InAlO3 [No. 148] / r²SCAN / elastic stiffness coefficient c13 121.8 GPa / elastic stiffness coefficient c33 343.6 GPa / elastic stiffness coefficient c44 88.80 GPa / Hill-averaged Poisson ratio 0.297 / polycrystalline P-wave velocity 7.560 km s⁻¹ / polycrystalline shear wave velocity 4.059 km s⁻¹
Fr2PbCl4 [No. 139] / GGA-PBEsol / elastic stiffness coefficient c13 9.13 GPa / elastic stiffness coefficient c33 35.20 GPa / elastic stiffness coefficient c44 3.89 GPa / Hill-averaged Poisson ratio 0.335 / polycrystalline P-wave velocity 2.396 km s⁻¹ / polycrystalline shear wave velocity 1.192 km s⁻¹
zinc silicon nitride [No. 122] / GGA-PBEsol / elastic stiffness coefficient c13 167.7 GPa / elastic stiffness coefficient c33 303.4 GPa / elastic stiffness coefficient c44 171.5 GPa / Hill-averaged Poisson ratio 0.261 / polycrystalline P-wave velocity 8.673 km s⁻¹ / polycrystalline shear wave velocity 4.935 km s⁻¹
Eu2Cu2SiGe [No. 187] / HSE (remark: doubtful: it relaxed to a cell whose proportions differ from the given one's by over 8%) / elastic stiffness coefficient c13 31.86 GPa / elastic stiffness coefficient c33 71.61 GPa / elastic stiffness coefficient c44 34.79 GPa / maximum local spin moment 6.923 μ_B / Hill-averaged Poisson ratio 0.282 / polycrystalline P-wave velocity 3.821 km s⁻¹
CsIrTe2 [P63/mmc] / optB88-vdW / elastic stiffness coefficient c13 28.39 GPa / elastic stiffness coefficient c33 60.21 GPa / elastic stiffness coefficient c44 22.36 GPa / Hill-averaged Poisson ratio 0.277 / polycrystalline P-wave velocity 3.270 km s⁻¹ / polycrystalline shear wave velocity 1.817 km s⁻¹
PbGe4SSe4 [No. 160] / r²SCAN / elastic stiffness coefficient c13 22.60 GPa / elastic stiffness coefficient c33 29.55 GPa / elastic stiffness coefficient c44 25.06 GPa / Hill-averaged Poisson ratio 0.242 / polycrystalline P-wave velocity 3.283 km s⁻¹ / polycrystalline shear wave velocity 1.916 km s⁻¹
Ag2CuSn [No. 123] / GGA-PBEsol / elastic stiffness coefficient c13 88.53 GPa / elastic stiffness coefficient c33 142.3 GPa / elastic stiffness coefficient c44 31.93 GPa / polarization-averaged intraband plasma energy 8.090 eV / Drude ħω_p (ab-plane component) 8.095 eV / ħω_p,c 8.080 eV
SrBaZnN2 [No. 107] / GGA-PBEsol / elastic stiffness coefficient c13 44.14 GPa / elastic stiffness coefficient c33 146.0 GPa / elastic stiffness coefficient c44 17.51 GPa / Hill-averaged Poisson ratio 0.305 / polycrystalline P-wave velocity 4.448 km s⁻¹ / polycrystalline shear wave velocity 2.355 km s⁻¹